With DFT-PBEsol, we obtain for a neutral In vacancy in cubic indium mononitride (32-atom cell) a net magnetic moment of the simulation cell (spin only) of 3.052 μ_B. Calculations on an I atom occupying a S lattice site (site 1 of 4) in hexagonal aluminium monosulfide (AlS) (space group P6<sub>3</sub>mc) (1 in 24) with PBE+D3 (remark: doubtful) yield a net magnetic moment of the simulation cell (spin only) of 0.375 μ_B and a highest spin moment of any atom of 0.013 μ_B. With DFT (LDA), we obtain for a neutral Ga vacancy in hexagonal GaInS<sub>2</sub> (space group P-6m2) (32-atom cell) (remark: doubtful) a net magnetic moment of the simulation cell (spin only) of 0.480 μ_B and a highest spin moment of any atom of 0.070 μ_B. Calculations on a S atom occupying a P lattice site in orthorhombic Al<sub>4</sub>PAs<sub>3</sub> (space group Pmm2) (under -2.4% of biaxial strain in the (001) plane, 1 in 4) with DFT (LDA) (remark: doubtful) yield a net magnetic moment of the simulation cell (spin only) of 0.000 μ_B and a highest spin moment of any atom of 0.000 μ_B. With DFT (LDA), we obtain for an O atom occupying a N lattice site (next to 3 In and 3 Sc) in rhombohedral In<sub>2</sub>ScYN<sub>4</sub> (space group R3m) (25% O) (remark: doubtful) a net magnetic moment of the simulation cell (spin only) of 0.134 μ_B and a highest spin moment of any atom of 0.067 μ_B. Calculations on a neutral Zn vacancy (site 1 of 3) in rhombohedral Zn<sub>5</sub>CdO<sub>6</sub> (space group R3) (24-atom cell) with DFT-PBEsol (remark: doubtful: the moment doesn't fit the electron count, so bands are partly filled on this k-mesh) yield a net magnetic moment of the simulation cell (spin only) of 1.2 μ_B and a highest spin moment of any atom of 0.266 μ_B. With DFT-PBE, we obtain for a P atom occupying a Se lattice site in tetragonal Ca<sub>2</sub>RbAsSe (space group I-4m2) (1 in 5) a net magnetic moment of the simulation cell (spin only) of 1 μ_B and a highest spin moment of any atom of 0.384 μ_B. Calculations on neutral antisite In on the As sublattice (6-fold site) in orthorhombic In<sub>2</sub>Ca<sub>3</sub>As<sub>4</sub> (space group Pnnm) (36-atom cell) with DFT-PBEsol (remark: doubtful) yield a net magnetic moment of the simulation cell (spin only) of 0.223 μ_B and a highest spin moment of any atom of 0.041 μ_B. With revPBE, we obtain for a Zn atom occupying a Sc lattice site in tetragonal scandium(III) phosphate (ScPO<sub>4</sub>) (space group I-4) (1 in 4) a net magnetic moment of the simulation cell (spin only) of 1.001 μ_B and a highest spin moment of any atom of 0.074 μ_B. Calculations on Pb substituting for Al in GaAl3N4 (space group P-43m) (1 in 12) with DFT-PBEsol yield a net magnetic moment of the simulation cell (spin only) of 0.925 μ_B and a highest spin moment of any atom of 0.132 μ_B. With DFT-r2SCAN, we obtain for a Mg atom occupying an Ag lattice site in cubic ScAgKCsCl<sub>6</sub> (space group F-43m) (1 in 4) a net magnetic moment of the simulation cell (spin only) of 0.999 μ_B and a highest spin moment of any atom of 0.263 μ_B. Calculations on Sb substituting for Te (next to 4 Cd) in MgCdZnTe3 (space group P3m1) (1 in 18) with r2SCAN+D3(BJ) (remark: doubtful: the moment doesn't fit the electron count, so bands are partly filled on this k-mesh) yield a net magnetic moment of the simulation cell (spin only) of 0.556 μ_B and a highest spin moment of any atom of 0.104 μ_B. With DFT-PBE, we obtain for In substituting for Sn in a sheet of SnZnS2 (11.1% In) a net magnetic moment of the simulation cell (spin only) of 1 μ_B and a highest spin moment of any atom of 0.202 μ_B. Calculations on a neutral Ge-on-Se antisite (site 2 of 3) in La3CuGeSe7 (space group P63) (24-atom cell) with DFT-PBE (remark: doubtful: the moment doesn't fit the electron count, so bands are partly filled on this k-mesh) yield a net magnetic moment of the simulation cell (spin only) of 1.331 μ_B and a highest spin moment of any atom of 0.301 μ_B. With BLYP, we obtain for a neutral S vacancy in thenardite (disodium sulfate) (space group Fddd) (28-atom cell) a net magnetic moment of the simulation cell (spin only) of 6 μ_B and a highest spin moment of any atom of 1.231 μ_B. Calculations on a Se atom occupying a N lattice site (site 3 of 4) in alpha-trisilicon tetranitride (1 in 16) with DFT-PBEsol yield a net magnetic moment of the simulation cell (spin only) of 1 μ_B and a highest spin moment of any atom of 0.172 μ_B. With r2SCAN+rVV10, we obtain for neutral interstitial H in orthorhombic carbon (C) (space group Fmmm) (24-atom cell) (remark: doubtful) a net magnetic moment of the simulation cell (spin only) of 0.002 μ_B and a highest spin moment of any atom of 0.001 μ_B. Calculations on an In atom occupying a Ge lattice site (site 1 of 2) in orthorhombic HfGe<sub>2</sub>SiO<sub>8</sub> (space group Pmmm) (1 in 6) with TPSS (remark: doubtful) yield a net magnetic moment of the simulation cell (spin only) of 0.004 μ_B and a highest spin moment of any atom of 0.183 μ_B. Calculations on an Ag atom occupying a Zn lattice site in trigonal ZnMgO<sub>2</sub> (space group P3m1) (1 in 9) with DFT-PBE yield a net magnetic moment of the simulation cell (spin only) of 1 μ_B and a highest spin moment of any atom of 0.261 μ_B. With DFT (LDA), we obtain for a neutral In vacancy in rhombohedral InScY<sub>2</sub>N<sub>4</sub> (space group R3m) (32-atom cell) (remark: doubtful) a net magnetic moment of the simulation cell (spin only) of 0.049 μ_B and a highest spin moment of any atom of 0.008 μ_B. Calculations on a neutral Mn vacancy in Y2Mn2O7 (space group Fd-3m) (44-atom cell) with DFT-PBEsol yield a net magnetic moment of the simulation cell (spin only) of 17 μ_B and a highest spin moment of any atom of 2.369 μ_B. Calculations on a La atom occupying a Sr lattice site in tetragonal strontium difluoride (SrF<sub>2</sub>) (space group I4/mmm) (under -2.25% of biaxial strain in the (001) plane, 1 in 8) with DFT-r2SCAN yield a net magnetic moment of the simulation cell (spin only) of 0.969 μ_B and a highest spin moment of any atom of 0.294 μ_B. Calculations on a neutral Lu vacancy in xenotime-type lutetium(III) phosphate (36-atom cell) with TPSS yield a net magnetic moment of the simulation cell (spin only) of 3 μ_B and a highest spin moment of any atom of 0.332 μ_B. Calculations on a neutral Mg vacancy (site 3 of 3) in orthorhombic ZnMg<sub>3</sub>F<sub>8</sub> (space group Pmmm) (36-atom cell) with DFT-r2SCAN (remark: doubtful) yield a net magnetic moment of the simulation cell (spin only) of 2 μ_B. Calculations on a neutral As vacancy (next to 3 Al and 1 In) in monoclinic Al<sub>4</sub>In<sub>2</sub>P<sub>3</sub>As<sub>3</sub> (space group Cm) (36-atom cell) with DFT-PBEsol (remark: doubtful) yield a net magnetic moment of the simulation cell (spin only) of 0.439 μ_B and a highest spin moment of any atom of 0.030 μ_B. With PBE+D3(BJ), we obtain for a Sn atom occupying an As lattice site in trigonal AlGa<sub>2</sub>P<sub>2</sub>As (space group P3m1) (1 in 4) (remark: doubtful: the moment doesn't fit the electron count, so bands are partly filled on this k-mesh) a net magnetic moment of the simulation cell (spin only) of 0.555 μ_B and a highest spin moment of any atom of 0.093 μ_B. With r2SCAN+rVV10, we obtain for a F atom occupying a S lattice site in hexagonal MoWS<sub>2</sub>Se<sub>2</sub> (space group P-6m2) (1 in 8) (remark: doubtful) a net magnetic moment of the simulation cell (spin only) of 0.125 μ_B and a highest spin moment of any atom of 0.037 μ_B. With vdW-DF-cx, we obtain for a neutral In vacancy (site 2 of 3) in trigonal GaIn<sub>3</sub>Se<sub>2</sub>S<sub>2</sub> (space group P3m1) (under +1.5% of biaxial strain in the (0001) plane, 32-atom cell) (remark: doubtful) a net magnetic moment of the simulation cell (spin only) of 0.000 μ_B and a highest spin moment of any atom of 0.000 μ_B. Calculations on a Ni atom occupying a Co lattice site in tetragonal cobaltous fluoride (CoF<sub>2</sub>) (space group P4<sub>2</sub>/mnm) (1 in 8) with LDA+U yield a net magnetic moment of the simulation cell (spin only) of 0.997 μ_B and a highest spin moment of any atom of 2.764 μ_B. Calculations on a neutral Zn vacancy in ZnO (space group F-43m) (32-atom cell) with DFT-PBEsol (remark: doubtful: the moment doesn't fit the electron count, so bands are partly filled on this k-mesh) yield a net magnetic moment of the simulation cell (spin only) of 1.127 μ_B and a highest spin moment of any atom of 0.130 μ_B. Calculations on a C atom occupying a N lattice site in rhombohedral Al<sub>3</sub>NO<sub>3</sub> (space group R-3m) (1 in 4) with DFT-PBEsol (remark: doubtful) yield a net magnetic moment of the simulation cell (spin only) of 0.998 μ_B. With DFT-PBE, we obtain for a Ga atom occupying a Ru lattice site in rhombohedral RuLa<sub>2</sub>CaO<sub>6</sub> (space group R-3) (1 in 4) a net magnetic moment of the simulation cell (spin only) of 7.001 μ_B and a highest spin moment of any atom of 1.632 μ_B.